Calculated properties

According to r²SCAN+rVV10, RbCuIn2Br8 (R-3, #148) has an ab-plane effective electron mass of 0.35 m₀ and a c-axis electron effective mass of 0.53 m₀.

According to r²SCAN+rVV10, C11H11NO6 (P-1, #2) has an effective electron mass at 2° to the a direction of 8.0 m₀.

At the r2SCAN level, neodymium disulfide (P2_1/c, #14) shows a c-axis electron effective mass of 0.32 m₀, an electron effective mass me* along the b direction of 0.34 m₀ and an effective mass of electrons along the crystallographic a axis of 0.59 m₀.

According to r2SCAN, KPbGaF6 (P312, #149) has an ab-plane effective electron mass of 1.6 m₀ and a c-axis electron effective mass of 0.77 m₀.